GaAl4As5 [Imm2] by AM05 => mean electron mass 0.09 electron masses
TiGe2SiO8 [Pmmn, #59] by SCAN => mean electron mass 1.12 electron masses
Si3GeSn2 [Imm2, #44] by PW91 (remark: doubtful: the gap is so narrow that the bands may be inverted) => mean electron mass 0.25 electron masses
Cd3Mg3Se5S [P31m, #157] by DFT (PBE) => mean electron mass 0.13 electron masses
Pb8Se5S3, sheet by DFT (r2SCAN) => mean electron mass 0.16 electron masses
r-BN [R3m] by r2SCAN+rVV10 => mean electron mass 0.48 electron masses
AlGa2Li3S6 [C2/m, #12] by WC (remark: doubtful) => mean electron mass 0.49 electron masses
Ba5CdO6 [Pmmm] by DFT (PBEsol) => mean electron mass 0.44 electron masses